Simulation summary

monoclinic HfO2 (space group P21/c), Be on Hf's site, charge -1, spin 1/2, about C1 symmetry, nucleus: O with 3 Hf at 2.05 to 2.10 Å, 2.83 Å from the atom with the most spin by PBEsol on HSE06 geometries (remark: this charge is never the stable one) -> isotropic ¹⁷O hyperfine coupling a -4.02 MHz, axial ¹⁷O hyperfine coupling b (A∥ = a + 2b) -4.05 MHz, quadrupole coupling eQVzz/h of ¹⁷O 0.90 MHz, net spin on the atom (in its Voronoi cell) 0.023 electrons
sapphire (Al2O3), hydrogen interstitial complexed with zirconium at the aluminum position, charge -1, spin 1/2, about C1 symmetry, nucleus: O with 4 Al at 1.85 to 1.99 Å, 3.21 Å from the atom with the most spin by PBEsol on HSE06 geometries -> isotropic ¹⁷O hyperfine coupling a -9.75 MHz, axial ¹⁷O hyperfine coupling b (A∥ = a + 2b) -0.92 MHz, quadrupole coupling eQVzz/h of ¹⁷O 2.20 MHz, net spin on the atom (in its Voronoi cell) 0.016 electrons
m-ZrO2, zinc at the zirconium position, charge -1, spin 1/2, about C1 symmetry, nucleus: O with 2 Zr at 2.08 to 2.13 Å and 1 O at 2.39 Å, with the most spin by PBEsol on HSE06 geometries (remark: this charge is never the stable one) -> isotropic ¹⁷O hyperfine coupling a -23.3 MHz, axial ¹⁷O hyperfine coupling b (A∥ = a + 2b) -87.6 MHz, quadrupole coupling eQVzz/h of ¹⁷O -9.66 MHz, net spin on the atom (in its Voronoi cell) 0.583 electrons
ordered Hf0.5Zr0.5O2 (space group Pc), scandium at the hafnium position, polar orthorhombic phase, Hf and Zr in alternate (001) planes, charge +1, spin 1, about C1 symmetry, nucleus: O with 2 Zr at 2.03 to 2.26 Å and 1 Hf at 2.12 Å, 2.57 Å from the atom with the most spin by PBEsol on HSE06 geometries (remark: a lower, rearranged state exists) -> isotropic ¹⁷O hyperfine coupling a -4.48 MHz, axial ¹⁷O hyperfine coupling b (A∥ = a + 2b) -10.1 MHz, quadrupole coupling eQVzz/h of ¹⁷O 1.90 MHz, net spin on the atom (in its Voronoi cell) 0.133 electrons
HfSiO4 (space group I41/amd), titanium at the hafnium position complexed with phosphorus at the silicon position, charge -1, spin 1, about Cs symmetry, nucleus: O with 1 Si at 1.60 Å, 1 Hf at 2.16 Å and 1 Ti at 2.19 Å, 2.19 Å from the atom with the most spin, mean of 2 alike by DD-PBE0 on HSE06 geometries -> isotropic ¹⁷O hyperfine coupling a 2.23 MHz, axial ¹⁷O hyperfine coupling b (A∥ = a + 2b) 0.48 MHz, quadrupole coupling eQVzz/h of ¹⁷O -2.80 MHz, net spin on the atom (in its Voronoi cell) 0.024 electrons
β-Ga2O3 (space group C2/m), W on Ga's site, charge 0, spin 3/2, on the Ga site with 6 O at a mean 2.00 Å, about Cs symmetry, nucleus: O with 2 Ga at 1.82 Å and 1 W at 2.07 Å, 2.07 Å from the atom with the most spin by DD-PBE0 on HSE06 geometries -> isotropic ¹⁷O hyperfine coupling a 1.40 MHz, axial ¹⁷O hyperfine coupling b (A∥ = a + 2b) -1.84 MHz, quadrupole coupling eQVzz/h of ¹⁷O 6.15 MHz, net spin on the atom (in its Voronoi cell) 0.112 electrons
A-type La2O3, oxygen self-interstitial complexed with aluminum at the lanthanum position, charge +1, spin 1/2, about C1 symmetry, nucleus: O with 4 La at 2.36 to 2.41 Å and 1 O at 2.71 Å, 2.71 Å from the atom with the most spin by r²SCAN on HSE06 geometries (remark: in a test radical the isotropic part was over 25% off the all-electron value) -> isotropic ¹⁷O hyperfine coupling a -8.95 MHz, axial ¹⁷O hyperfine coupling b (A∥ = a + 2b) -7.62 MHz
rutile TiO2 (space group P42/mnm), Fe on Ti's site, charge -1, spin 5/2, about D2h symmetry, nucleus: O with 2 Ti at 1.90 to 1.92 Å and 1 Fe at 2.00 Å, 2.0 Å from the atom with the most spin, mean of 4 alike by r²SCAN on HSE06 geometries (remark: in a test radical the isotropic part was over 25% off the all-electron value) -> isotropic ¹⁷O hyperfine coupling a -12.2 MHz, axial ¹⁷O hyperfine coupling b (A∥ = a + 2b) -2.17 MHz
rock-salt MgO, magnesium monovacancy complexed with fluorine at the oxygen position, charge +2, spin 3/2, about C2v symmetry, nucleus: O with 5 Mg at 2.06 to 2.08 Å, 3.01 Å from the atom with the most spin, mean of 2 alike by DD-PBE0 on HSE06 geometries (remark: HSE06, which gave the structure, may spread the hole too far) -> isotropic ¹⁷O hyperfine coupling a -6.62 MHz, axial ¹⁷O hyperfine coupling b (A∥ = a + 2b) -5.58 MHz, quadrupole coupling eQVzz/h of ¹⁷O -1.24 MHz, net spin on the atom (in its Voronoi cell) 0.125 electrons